Calculated properties

Task: estimate the HSE06 + SOC result for ordered Hg<sub>0.5</sub>Cd<sub>0.5</sub>Se [P3m1].
Answer: conduction-band effective mass along the lightest axis 0.057 m0, electron effective mass along the heaviest direction 0.063 m0, electron DOS effective mass 0.053 m0, electron effective density of states (Nc) at 300 K 3.1e+17 cm^-3, hole eff. mass 0.77 m0 and minimum hole effective mass over all directions 0.63 m0

Task: estimate the hybrid DFT (HSE06) result for CoV<sub>2</sub>S<sub>4</sub> [C2/m].
Answer: conduction-band effective mass along the lightest axis 0.73 m0, electron effective mass along the heaviest direction 2.3 m0, electron DOS effective mass 0.89 m0, electron effective density of states (Nc) at 300 K 2.1e+19 cm^-3, hole eff. mass 0.91 m0 and minimum hole effective mass over all directions 0.62 m0

Task: estimate the hybrid DFT (HSE06) result for Ba<sub>6</sub>Ru<sub>3</sub>O<sub>14</sub> [P3].
Answer: conduction-band effective mass along the lightest axis 9.4 m0, electron DOS effective mass 8.6 m0, electron effective density of states (Nc) at 300 K 6.4e+20 cm^-3, hole eff. mass 21 m0, minimum hole effective mass over all directions 9.4 m0 and m*<sub>DOS</sub>,h 7.0 m0

Q: What does HSE06 + SOC give for orthorhombic palladium disulfide [Pbca]?
A: The conduction-band effective mass along the lightest axis is 0.34 m0, the electron effective mass along the heaviest direction is 1.9 m0, the electron DOS effective mass is 1.6 m0, the electron effective density of states (Nc) at 300 K is 5.1e+19 cm^-3, the hole eff. mass is 0.69 m0 and the minimum hole effective mass over all directions is 0.31 m0.

Task: estimate the HSE06 + SOC result for Ag2CdGeTe2Se2 [Fmm2].
Answer: conduction-band effective mass along the lightest axis 0.095 m0, electron effective mass along the heaviest direction 0.10 m0, electron DOS effective mass 0.084 m0, electron effective density of states (Nc) at 300 K 6.1e+17 cm^-3, hole eff. mass 0.32 m0 and minimum hole effective mass over all directions 0.14 m0